We ran r2SCAN on a V_O–NH complex near the m-HfO2(001)/a-SiO2 interface (6.2 Å from interface 1 on the amorphous SiO2 side) (remark: one site in one model; this method missed its lab check) and found that its N–H bond length in charge state 0 is 1.011 angstrom, its harmonic N-H stretching-mode wavenumber (q = 0) is 3562 cm⁻¹, its anharmonic nitrogen-hydrogen stretching wavenumber, charge 0 is 3421 cm⁻¹, its harmonic ω(N-D) at charge state 0 is 2603 cm⁻¹ and its N-D stretch frequency including anharmonicity, defect charge 0 is 2527 cm⁻¹.
When the band of the C-C stretch of CH bonded to two C and Pt (mixed with the bend of CH bonded to two C and Pt; C-C stretch of CH3 bonded to C; the highest in wavenumber of 3 such; one mode per cell) at the reacting site after the step Pt(MeCp)Me3 → Pt(MeCp)Me2* + Me* on Ru(0001) + 1/4 ML O (hcp hollows, 2×2) (1.0 nm² per periodic cell) is calculated with rev-vdW-DF2 (remark: such values missed their lab check in r2SCAN+rVV10; the product may have lower forms), the harmonic vibrational wavenumber ν̃ is 1470 cm⁻¹.
When the transition state of the gas-phase oxidative addition RuCl4 + HI → RuHCl4I (triplet path) is calculated with ωB97X-D3(BJ) (remark: spin-contaminated), the imaginary frequency magnitude is 219 cm⁻¹, the r_Cl–I (extra reactant–reactant bond) is 3.04 angstrom, the Mayer bond order (MBO) of the additional Cl–I bond linking the reactants is 0.21, the sum of Hirshfeld atomic charges Σq over the fragment from reactant 1 is -0.08 e and the total spin population on the atoms of the first reactant is 2.78.
We ran r2SCAN with HSE06 band edges on interstitial Ar in cubic SrTiO3 (Pm-3m) (with the pure elements as reservoirs) (remark: a lower state may be missing; not checked against measurements) and found that its defect formation energy at mid-gap is 6.74 eV and its thermodynamically stable charge state at E_F = E_VBM + E_g/2 is 2 e.
We ran LC-ωPBE-D3(BJ)/SMD//B3LYP-D4 with no outer waters on the aqueous conversion of [Ru(C10H13N2O8)(H2O)] (octahedral, doublet, ligand bound by 2 amine N and 3 carboxyl O, protonated at carboxyl O) to [Ru(C10H13N2O8)] (octahedral, doublet, ligand bound by 2 amine N and 4 carboxyl O, protonated at carboxyl O) (balanced by liquid water; ligand, in any protonation state: ethylenediaminetetraacetate) (remark: not checked against measurements) and found that its ΔG° at 25 °C is 9.5 kJ/mol.
We ran r2SCAN on HSE06 geometries on the complex formed by calcium replacing aluminum and an oxygen-site vacancy in corundum (Al2O3) (charge 0, spin 1/2, about C1 symmetry, nucleus: O with 4 Al at 1.85 to 1.98 Å, 1.96 Å from the atom with the most spin) and found that its ¹⁷O quadrupole coupling constant is 2.55 MHz and its site spin magnetisation (Voronoi-cell integration) is 0.049 electrons.
When the reaction in which aqueous H2O2 retains its O–O bond while splitting the Ge–N bond of a GeF3-NHGe(OH)3 cluster mimicking an oxidized germanium nitride surface (plus 3 explicit H2O, etchant conc. 1 M, proceeding associatively on a path other than the lowest found) is calculated with ωB97M-V/C-PCM//B3LYP-D4 (remark: this method missed its lab check; rough, as a constrained structure stands in for a saddle), the Gibbs free energy barrier at 25 °C (largest rise from the reactants or any preceding minimum) is 51.1 kJ/mol.
When N on O's site next to N on O's site in Si2N2O (Cmc21) (charge +1, spin 1/2, about Cs symmetry, nucleus: N with 1 N at 1.37 Å and 2 Si at 1.84 Å, part of the defect and with the most spin) is calculated with HSE06, the ¹⁴N Fermi contact hyperfine constant is 22.7 MHz, the ¹⁴N anisotropic hyperfine constant b (A∥ = a + 2b) is 26.8 MHz, the C_Q(¹⁴N) is 3.62 MHz, the η_Q is 0.41, the site spin magnetisation (Voronoi-cell integration) is 0.500 electrons and the N_s↑ − N_s↓ in the atom's PAW sphere is 0.014 electrons.
When the reaction of SiCl4 with CH3CH2OH to form SiCl3OCH2CH3 and HCl in the gas phase is calculated with PBE0-D3(BJ)//ωB97X-D3(BJ), the 298 K reaction enthalpy is -26.1 kJ/mol.
We ran PBEsol on a (111)-oriented SrZrO3/BaZrO3 perovskite superlattice (alternating slabs of 2 and 2 cation planes, no applied stress, P-1, pseudocubic basis (a ≤ b ≤ c)) (remark: the same calculation in PBEsol on the r2SCAN+rVV10 structure missed its lab check; its symmetry isn't settled) and found that its a-axis high-frequency permittivity ε_∞ is 4.80, its b-axis optical permittivity is 4.82 and its electronic (ion-clamped) permittivity along c is 4.83.
When a (111) superlattice of perovskite CaTiO3 and CaZrO3 (3 and 1 cation planes in turn, stress-free, space group P21/c, pseudocubic axes a ≤ b ≤ c) is calculated with PBEsol (remark: the same calculation in PBEsol on the r2SCAN+rVV10 structure missed its lab check), the a-axis high-frequency permittivity ε_∞ is 5.80, the b-axis optical permittivity is 5.82 and the electronic (ion-clamped) permittivity along c is 5.82.
When a Ga atom (bonded to 3 N at 1.91 to 1.93 Å and 1 S at 2.23 Å; bonded to the added S; 1.7 Å into the GaN from the interface at the N face (000-1) of GaN) at an N dangling bond (backed by three Ga) with S in place of the N (charge +1; spin moment 1 μB; 0.6 Å into the GaN from the interface at the N face (000-1) of GaN) in a stack of Al2SiO5 layer on the (0001) surface of GaN is calculated with r2SCAN ΔSCF on HSE06 geometries (remark: atoms' shifts narrowly missed their lab check; one small model of the interface; the mean of any spin-split line; its carriers may lie in a trap of the stack's own), the Ga 2p core-level shift relative to the mean binding energy inside defect-free GaN is 0.38 eV.
When rutile-structured TiO2 with 2 aluminum substituted for titanium and 1 missing oxygen atom per 8 formula units (epitaxial (110) film at 50% of the coherent strain on IrO2, lowest in energy of the configurations tested, space group Cm, referred to ideal rutile axes, a ≤ b) is calculated with r2SCAN+rVV10 (remark: not checked against measurements; the film keeps a shear from its dopants' order; undoped rutile TiO2 comes out much too soft; includes local shifts around the defects), the ionic polarization calculated from formal charges is 14.9 μC/cm².
We ran r2SCAN+rVV10 on the band of the O-H stretch of weakly hydrogen-bonded OH bonded to Si (the lower in wavenumber of 2 such; one mode per cell) at the reacting site after the step O-H* + MoCl5 → O-MoCl4* + HCl on α-cristobalite SiO2(101) with 4.9 single silanols per nm² (1.6 nm² cell) (remark: such values missed their lab check in r2SCAN+rVV10; the product may have lower forms) and found that its harmonic vibrational wavenumber ν̃ is 3672 cm⁻¹ and its harmonic frequency with H replaced by D is 2675 cm⁻¹.
We ran TASK on r2SCAN geometries on silicon (space group Fd-3m) with a substitutional manganese concentration of 1.5×10²¹ atoms/cm³ (3.12 at.%) (periodic neutral impurities, r2SCAN lattice of the undoped host, spin-orbit coupling neglected) (remark: not checked against measurements; its carriers are neither clearly free nor bound) and found that its total spin moment per impurity is 3 Bohr magnetons, its site-projected magnetic moment of Mn is 3.75 Bohr magnetons and its magnetic moment μ_NN on the neighbors of Mn is -0.45 Bohr magnetons.
When the recoil ejection of F from the surface of AlN(0001), with NH2 on three in four of the top Al atoms and NH3 on the rest, then modified (NH2 replaced by F: 1.0 per nm²) (F coordinated to 1 Al of the surface and sitting 0.80 Å below the top atom, one run after a 9.106 eV kick straight out along the normal, lateral cell area 1.00 nm², 0 K) is calculated with r2SCAN molecular dynamics, the rise in potential energy 5.73 fs into the simulation is 1.09 eV, the rise in potential energy 11.92 fs into the simulation is 2.24 eV, the rise in potential energy 17.45 fs into the simulation is 2.98 eV, the rise in potential energy 24.54 fs into the simulation is 3.79 eV, the rise in potential energy 30.85 fs into the simulation is 4.35 eV and the rise in potential energy 38.91 fs into the simulation is 4.80 eV.
We ran rev-vdW-DF2 on the reaction HCOOH* → COOH* + H* on Rh(111) precovered with 1.3 (Cp) per nm² (1.57 nm² cell) (remark: this method missed its lab check on clean surfaces' barriers; the clean surface's cell may differ in width; the clean surface's value is doubtful) and found that its E_TS(covered) − E_TS(clean), both relative to the gas phase is -0.08 eV.
When the reaction of NbF2I3 with HI to form NbFI4 and HF in the gas phase is calculated with ωB97X-D3(BJ), the reaction entropy change ΔS at 298 K and a pressure of 1 bar is -3.7 J/(mol K) and the zero-point vibrational energy contribution to the heat of reaction is 6.0 kJ/mol.
We ran ωB97M-V//ωB97X-D3(BJ) on the gas-phase dissociative ionization e⁻ + VCp(OH) → VCp⁺ + OH + 2 e⁻ (remark: not checked against measurements) and found that its thermochemical threshold at 0 K is 11.01 eV.
We ran rev-vdW-DF2 with HSE06 band edges on magnesium replacing lead in galena (PbS) (Fm-3m) (each chemical potential set to the energy per atom of the pure element) (remark: not checked against measurements) and found that its defect formation energy at mid-gap is -1.50 eV and its thermodynamically stable charge state at E_F = E_VBM + E_g/2 is 0.00 e.
We ran r2SCAN with a full core hole on an O atom (neighbours Ga at 1.87 Å (which has 4 O), Ga at 1.88 Å (4 O), Ga at 2.07 Å (5 O)) in amorphous Ga-Zn-O with Ga:Zn = 1:1 (defect-free, melt-quenched sample 4, broadened by 1 eV, energy scale aligned to the experimental peak of ZnO) (remark: not checked against measurements; a learned potential made the glass) and found that its cross-section at the top of the only O K-edge NEXAFS peak is 1.68 Mb.
When S trapped at a vacancy of Al in RhAl (Pm-3m) (S coordinated by 8 Rh and 5 Al, vacancy formation energy included, S referenced to S2 gas and removed Al to elemental Al) is calculated with RPBE on rescaled r2SCAN geometries (remark: not checked against measurements), the energy of solution ΔE_sol (ZPE not included) is 3.36 eV and the zero-point-corrected dissolution energy (zero-point term from r²SCAN) is 3.38 eV.
When a C atom (in C5H7CuO2; bonded to O and 2 C; one of 2 alike) of the adsorbed product of the step Cu(acac)2 → Cu(acac)* + acac* on bare Ir(111) slab (adsorption density 0.98 nm⁻²) is calculated with r2SCAN ΔSCF on r2SCAN+rVV10 geometries (remark: its lab check passed, but had no case like this; the product may have lower forms; a charge-transfer final state, so the main line may lie higher), the C 1s binding energy (referenced to the Fermi level, calibrated to one measured line) is 286.05 eV.
When cleavage of MoCl4* into MoCl3* + Cl* on a Mo3Si(110) slab terminated by Si and pre-covered by 3.7 N(CH3)2 per nm² (slab cell with a surface area of 1.35 nm²) is calculated with harmonic transition-state theory on RPBE//rev-vdW-DF2 (remark: the layer rearranges into a higher form than its reference, and a lower one may exist; the search may have missed a lower arrangement of the layer; may be too fast, as any rise to the separated fragments isn't counted), the log10 of the forward rate constant in s⁻¹ at 200 °C is 5.3, the log10 of the forward rate constant in s⁻¹ at 300 °C is 6.7, the log10 of the forward rate constant in s⁻¹ at 400 °C is 7.6 and the log10 γ (reaction probability per gas-phase collision with the surface, no blocking by the layer, 300 °C) is -12.4.